DFT results

r2SCAN meta-GGA gives Pd₁₂TaY₃ [P4/mmm] a L* of 79, a colour parameter a* of 2, a CIELAB b* (+ yellow, − blue) of 0.00 and a chroma (C*ab) of 2. HSE06 hybrid DFT predicts that Fe₂NiBr₆Cl₂ [P-3] has a theoretical minimum direct band gap of 2.90 eV. r2SCAN meta-GGA gives Fe3Co [Cmmm] a C_abs/V of a small sphere in water (400–700 nm) of 15 μm²/μm³ and a C_abs/V of a small sphere in water (700–1350 nm) of 5.3 μm²/μm³. r2SCAN meta-GGA predicts that Ni₄GdB [P6/mmm] has a n(B 2p) per atom summed over filled states of 2.7 and a mean energy of the filled boron 2p states measured from the Fermi level of -4.48 eV. r2SCAN meta-GGA gives Sn₂Pd₃Ca [C2/m] a mean Bader basin volume V_Bader of Ca of 14.4 Å^3, a mean Bader basin volume V_Bader of Pd of 21.4 Å^3 and a mean Bader basin volume V_Bader of Sn of 22.2 Å^3. r2SCAN+rVV10 predicts that PaLaSr₂As₄ [P2/m] has a n(La 5d) per atom summed over filled states of 1.9, a n(La 4f) per atom summed over filled states of 0.2, a lanthanum 4f band centre (filled states only, valence band top at zero) of -1.02 eV, a n(Pa 6d) per atom summed over filled states of 2.9, a n(Pa 5f) per atom summed over filled states of 1.6 and a protactinium 5f band centre (filled states only, valence band top at zero) of -1.00 eV. r2SCAN meta-GGA predicts that CoSc₃ [Immm] has a principal EFG component Vzz at the Co site of -6.00 ×10²¹ V/m², an asymmetry parameter of the electric field gradient at Co of 0.40, a magnitude of CQ(Co) of 61.0 MHz and a highest Co NQR frequency of 12.8 MHz. r2SCAN meta-GGA predicts that Pd₄HfMg₂Sc [R-3m] has a shear modulus of elasticity of 35.7 GPa, a Young's modulus (Y) of 97.7 GPa, a Poisson's ratio of 0.37, a ρ of 8.55 g/cm^3, a K of 123 GPa and a universal elastic anisotropy index of 0.55.